DFT results

r2SCAN run on MnFe4Pt3 (Pm, #6), biaxially strained by +2% in the (001) plane, cell otherwise fixed finished: magnetic moment = 0.00 μB/atom
r²SCAN+rVV10 run on TiMnO4 (P2_1/c, #14) finished: magnetic moment = 0.00 μB/atom
PBEsol+SOC run on BaFeIrO6 (P312), at 1.5 GPa finished: magnetic moment = 0.13 μB/atom
MS-B86bl run on Fe4Ni2GaSn (P-4m2, #115) finished: magnetic moment = 1.28 μB/atom
HSEsol run on PbCrF6 (I4/m, #87) finished: magnetic moment = 0.25 μB/atom
WC run on ScFeSb (P63mc) finished: magnetic moment = 0.47 μB/atom
LDA run on CoPt2 (Immm, #71), collinear uudd ordering finished: magnetic moment = 0.00 μB/atom
TASK run on Ti3Co5Al4 (Pmm2, #25), (010)-plane biaxial strain: +4.5% (remark: doubtful) finished: magnetic moment = 0.14 μB/atom